Calculated properties

With r2SCAN, we obtain for an Al–H defect pair (Al_Y–Hᵢ) in bixbyite yttrium oxide (charge +1, C1 symmetry, atom: the defect's H, with 1 O and 2 Y as neighbours) (remark: the structure may be metastable in r2SCAN) a largest eigenvalue of the on-site force-constant matrix (all other atoms held fixed) of 37.6 eV/Å², an intermediate principal value of the onsite force-constant tensor Φii (all other atoms clamped) of 3.66 eV/Å², an on-site force constant along the softest direction (all other atoms fixed) of 2.30 eV/Å² and a H − D isotopic difference in harmonic zero-point vibrational energy (ZPVE) of 88 meV.
Calculations on substitutional Ta on the Si site (Ta_Si) in 3C-silicon carbide (charge +1) with PBEsol (partly with r2SCAN force constants) + T-matrix (remark: not checked against measurements; the defect's scattering is probably a little low; a weak resonance can come from the cell's size; from a small supercell, whose images affect the defect strongly) yield a resonance frequency for phonon scattering of 3.7 THz.
Calculations on a Hf atom (in C7H12HfNO; bonded to O, N and 5 C, and to O of the surface) of the adsorbed product of the step O-Hf(C5H5)(NMe2)2* + H2O → O-Hf(C5H5)(NMe2)(OH)* + HNMe2 (earlier: HfCp(NMe2)3 binds at O-H and loses NMe2 as HNMe2) on SiO₂(101) (α-cristobalite, single SiOH: 4.9 nm⁻²) (coverage 0.61 per nm²) with r2SCAN+rVV10 (remark: the product may have lower forms) yield a Hf-O bond distance of 1.95 angstrom, a Hf-N bond distance of 2.04 angstrom, a d_min(Hf–C) of 2.49 angstrom, a largest bonded Hf–C distance of 2.53 angstrom, an adsorbate–surface Hf–O bond length of 1.98 angstrom and a z − z(top heavy atom of the adsorbate-free surface) of 1.4 angstrom.
With rev-vdW-DF2, we obtain for the reaction CNH2* → NH2* + C* on Ni/Si-terminated NiSi(010) (axes b < a < c) a C-N bond length in the transition state (breaking bond) of 2.12 angstrom, a ν‡ (magnitude of the imaginary frequency, fixed slab) of 278 cm-1, a transition-state net Bader charge of the adsorbate of -1.79 e and a ZPE correction to the forward barrier of -0.09 eV.